DFT results

With PET-OMat-S (machine-learned potential), we obtain for ordered CdS$_{0.8}$Se$_{0.2}$ (space group I4/m) a modulus of rigidity (Hill average) of 33.25 GPa, an E$_{VRH}$ of 86.17 GPa, a c$_{11}$ of 115.4 GPa, a c$_{12}$ of 48.08 GPa, a c$_{13}$ of 47.26 GPa and a c$_{33}$ of 116.6 GPa. With PET-OMat-S (machine-learned potential), we obtain for SrLi2Ni (space group Cmcm) (on the lattice of SrLi2Pd) a K$_{0}$ of 19 GPa. With r2SCAN, we obtain for NaCu$_{2}$VS$_{4}$ (space group P$\bar{4}$2m) (+1.2% uniaxial strain along [110]) (remark: doubtful) a hole effective mass (harmonic mean over directions) of 0.835 m_0. With HSE06, we obtain for inverse Heusler Fe$_{2}$CoSi (space group F$\bar{4}$3m) (+1% biaxial strain in the (001) plane) (remark: doubtful: the run may have ended in a false, metastable or unconverged electronic or spin state) a N(E) within ~0.2 eV of E$_{F}$ of 0.442 states/eV per atom, a spin polarization near the Fermi level of -41.19 % and a largest on-site spin moment of 3.010 μ_B. With HSE06, we obtain for ScRuZn5 (space group P4/mmm) (on the lattice of ScRuAl5) a N(E) within ~0.2 eV of E$_{F}$ of 0.510 states/eV per atom, a c$_{11}$ of 113.5 GPa, a c$_{12}$ of 51.62 GPa, a c$_{13}$ of 92.85 GPa, a c$_{33}$ of 87.02 GPa and a c$_{44}$ of 56.99 GPa. Calculations on Pb2ZnO3 (space group P-3m1) with SevenNet-0+D3(BJ) (machine-learned potential) (remark: without LO-TO splitting) yield a highest phonon wavenumber at q = 0 (without LO–TO splitting) of 408 cm⁻¹. Calculations on CoIn6 (space group P4/mmm) (+2% uniaxial strain along [100]) with r2SCAN yield a cell volume per atom of 23.3 Å³ per atom. With TASK, we obtain for Ca$_{3}$MgFe$_{2}$O$_{9}$ (space group P$\bar{3}$m1) a net spin moment of 0.00 μB/atom. With BLYP, we obtain for MoPt$_{2}$Se$_{4}$STe (space group Cm) a N(E) within ~0.2 eV of E$_{F}$ of 0.362 states/eV per atom. Calculations on Ag$_{2}$Cd$_{2}$InGa (space group Pm) with PBEsol yield a N(E) within ~0.2 eV of E$_{F}$ of 0.300 states/eV per atom. Calculations on In$_{3}$Ga$_{3}$P$_{2}$As$_{4}$ (space group P3m1) with PBE0 yield a theoretical minimum vertical band gap of 1.495 eV. With PBEsol, we obtain for Cs$_{2}$TiF$_{2}$Br$_{4}$ (space group C2/m) a theoretical band-gap energy of 1.50 eV. With r2SCAN, we obtain for Cu$_{2}$CoGaSe$_{4}$ (space group Fmm2) (spins up-up-down) a N(E) within ~0.4 eV of E$_{F}$ of 0.444 states/eV per atom, a spin polarization near the Fermi level of 9.88 %, a largest on-site spin moment of 2.179 μ_B and an energy relative to the state initialized with parallel spins of 43.40 meV per Co atom. With LDA, we obtain for Li$_{5}$IrO$_{4}$ (space group C2/m) a formation energy per atom of -1.86 eV/atom. With LAK, we obtain for MgScAl6 (space group P4/mmm) (remark: doubtful: it includes the strain energy of another functional's geometry) a formation energy per atom of -0.21 eV/atom. With PBEsol, we obtain for K2H2Te (space group C2/c) (remark: doubtful) a CBM effective mass of 0.48 m_0. With PBEsol, we obtain for CoNb$_{6}$ (space group I4/mmm) (+1.5% uniaxial strain along [001], other dimensions held) a N(E) within ~0.2 eV of E$_{F}$ of 1.079 states/eV per atom, an E(ε) − E(0) of 2.695 meV per atom and a uniaxial stress (tension positive) of 4.098 GPa. Calculations on Al$_{5}$SiS$_{4}$ (space group I4/m) (at 8 GPa) with HSEsol yield a N(E) within ~0.2 eV of E$_{F}$ of 0.221 states/eV per atom. Calculations on Pb4SbBr5 (space group C2/m) with PBEsol (remark: doubtful) yield a ⟨ε$_{∞}$⟩ of 9.269 and a directionally averaged long-wavelength refractive index of 3.045. Calculations on Fe$_{5}$Pt$_{4}$Co (space group P4/mmm) with HSE06 yield a cell volume per atom of 13.8 Å³ per atom. With PBEsol, we obtain for Cd$_{2}$Be$_{3}$S$_{5}$ (space group I$\bar{4}$m2) a formation energy per atom of -0.83 eV/atom. Calculations on Ru$_{3}$Ga$_{2}$B$_{2}$ (space group Cmmm) (+2.4% uniaxial strain along [001]) with r2SCAN yield a N(E) within ~0.2 eV of E$_{F}$ of 0.500 states/eV per atom, an E(ε) − E(0) of 5.801 meV per atom and a uniaxial stress (tension positive) of 5.169 GPa. With HSE06, we obtain for LiNaBi$_{2}$Se$_{4}$ (space group P2/m) a theoretical band-gap energy of 1.69 eV. Calculations on TaRhCu$_{4}$ (space group F$\bar{4}$3m) with PBEsol (remark: without LO-TO splitting) yield a highest phonon wavenumber at q = 0 (without LO–TO splitting) of 401 cm⁻¹.